First-principles data

formula  symmetry  case  method  remark  magnetic moment per atom [μB/atom]
MoMn₂Al  Fm-3m  (001) plane strained biaxially by -4.5%  LAK  doubtful  1.36
PbCrF₆  R-3m  -  PBEsol+SOC  -  0.25
RhCu  Pm-3m  -  PBEsol  -  0.43
CoNiTe₂O₂  P4mm  -  LDA+U  -  0.62
CrNi₅  P4/mmm  -  LDA  -  0.32
Sr2Mn2OSe2F2  I4/mmm  at 12 GPa  HSE12s  -  1.11
VGaF₆  R-3  (0001) plane strained biaxially by +0.75%  HSE12s  -  0.25
CdNiC2O6  R-3  -  sX-LDA  -  0.20